Calculated properties

Lu3Pd4 (R-3), V(Pd)⁰ (site 2 of 3), 28-atom cell, Lu-rich / DFT-r2SCAN / formation energy 0.11 eV
In3Ga3S8 (Imm2), neutral Ga vacancy (6-fold site), 28-atom cell, from the pure elements / DFT-PBEsol / formation energy 0.15 eV
In3Ga3Al2P8 (P-4), V(Al)⁰ (site 2 of 2), 32-atom cell, from the pure elements / DFT-r2SCAN / formation energy 5.38 eV
In2Ga4As5Sb (C2), V(As)⁰ (site 2 of 3), 24-atom cell, from the pure elements / DFT-HSE06 (remark: doubtful: it includes the strain energy of another functional's geometry) / formation energy 3.03 eV
Ca4MgAg3 (P4/mmm), V(Ca)⁰, 32-atom cell, from the pure elements / DFT-PBEsol / formation energy 0.49 eV
Ga4AlN4P (Imm2), neutral Al-on-P antisite, 50-atom cell, from the pure elements / DFT-HSE06 (remark: doubtful: it includes the strain energy of another functional's geometry) / formation energy 2.68 eV
In6AlSb7 (P1), V(Sb)⁰ (site 1 of 7), 28-atom cell, from the pure elements / PBEsol+D3(BJ) (remark: doubtful: it includes the strain energy of another functional's geometry) / formation energy 2.68 eV
Pd5CuAs (P4/mmm), V(Pd)⁰ (11-fold site), 28-atom cell, from the pure elements / WC (remark: doubtful: it includes the strain energy of another functional's geometry) / formation energy 1.27 eV
Ga3Al3N5P (Pm), V(N)⁰ (site 1 of 5), 24-atom cell, from the pure elements / r2SCAN+D3(BJ) / formation energy 4.72 eV
Y3RuAl3Sn2 (P31m), neutral Ru-on-Al antisite, 27-atom cell, from the pure elements / DFT-HSE06 (remark: doubtful: it includes the strain energy of another functional's geometry) / formation energy 1.45 eV
Ba2IrMnO6 (Fm-3m), neutral Ir vacancy, 40-atom cell, from the pure elements / DFT (LDA) (remark: doubtful: it includes the strain energy of another functional's geometry) / formation energy 2.44 eV
CdHg2Te3 (Pmm2), V(Cd)⁰, 24-atom cell, from the pure elements / DFT-HSE06 (remark: doubtful: it includes the strain energy of another functional's geometry) / formation energy 3.08 eV
W4Mo3 (C2/m), V(W)⁰ (next to 3 Mo and 5 W), 28-atom cell, Mo-rich / DFT-HSE06 (remark: doubtful: it includes the strain energy of another functional's geometry) / formation energy 4.05 eV
HfTi3Ni4Si4 (P-43m), Ni(Si)⁰ (site 2 of 2), 24-atom cell, from the pure elements / DFT-r2SCAN / formation energy 3.41 eV
Pt7Ag6 (R-3m), Ag(Pt)⁰ (6-fold site), 52-atom cell, Ag-rich / PET-OMat-S (machine-learned potential) / formation energy 0.29 eV
Sn3Ge2Si3 (Pmm2), Si(Sn)⁰ (site 2 of 3), 32-atom cell, from the pure elements / BEEF-vdW / formation energy 0.01 eV
In2Al4P5Sb (Cm), V(Al)⁰ (site 2 of 4), 36-atom cell, from the pure elements / DFT-HSE06 (remark: doubtful: it includes the strain energy of another functional's geometry) / formation energy 4.70 eV
Mg3Cd2ZnS6 (P3m1), neutral Zn vacancy, 48-atom cell, from the pure elements / PET-OMat-S (machine-learned potential) / formation energy 3.59 eV
BaPt4In (F-43m), V(Pt)⁰, 24-atom cell, from the pure elements / optB88-vdW (remark: doubtful: it includes the strain energy of another functional's geometry) / formation energy 1.49 eV
Y8As4P3S (R-3m), As(P)⁰, 32-atom cell, from the pure elements / mBEEF (remark: doubtful: it includes the strain energy of another functional's geometry) / formation energy 0.25 eV
InAl3B4As8 (Cm), Al(As)⁰ (site 1 of 8), 48-atom cell, from the pure elements / DFT-HSE06 (remark: doubtful: it includes the strain energy of another functional's geometry) / formation energy 3.08 eV
Mg3Al2GeO8 (Cm), V(O)⁰ (site 6 of 8), 28-atom cell, from the pure elements / DFT-r2SCAN / formation energy 7.10 eV
GaAl3N2As2 (Pm), Al(Ga)⁰, 32-atom cell, from the pure elements / DFT-HSE06 (remark: doubtful: it includes the strain energy of another functional's geometry) / formation energy -1.04 eV
TiTa3V8 (P3m1), neutral vanadium-on-Ta antisite (next to 3 Ta, 1 Ti and 12 V), 36-atom cell, from the pure elements / r2SCAN+rVV10 / formation energy 0.78 eV
Rb4Fe2S5 (P-1), V(Rb)⁰ (next to 6 S), 44-atom cell, from the pure elements / DFT-r2SCAN (remark: not the ground state; doubtful: the cell isn't fully relaxed) / formation energy 2.91 eV
ScZn2 (P63/mmc), V(Zn)⁰ (12-fold site), 36-atom cell, Zn-rich / DFT-PBEsol / formation energy 1.61 eV
KLaGeS4 (P21), S(i)⁰, 28-atom cell, from the pure elements / vdW-DF3-opt1 (remark: doubtful: it includes the strain energy of another functional's geometry) / formation energy 0.29 eV
In4SbSe3 (I4/mmm), neutral In vacancy (next to 2 Sb and 4 Se), 32-atom cell, from the pure elements / DFT-HSE06 (remark: doubtful: it includes the strain energy of another functional's geometry) / formation energy 0.45 eV
In5GaPSb5 (Cm), V(Sb)⁰ (site 2 of 5), 36-atom cell, from the pure elements / DFT-r2SCAN (remark: doubtful) / formation energy 2.27 eV
Pt7Cu5 (Pmm2), H(i)⁰, 36-atom cell, Cu-rich / DFT-r2SCAN / formation energy 0.35 eV
LiNi2IO6 (R3), V(Ni)⁰ (site 1 of 2), 40-atom cell, from the pure elements / DFT-HSE06 (remark: doubtful: it includes the strain energy of another functional's geometry) / formation energy 6.92 eV
GaBAs2 (Fmm2), As(Ga)⁰ (site 2 of 2), 32-atom cell, from the pure elements / DFT-PBEsol / formation energy 1.70 eV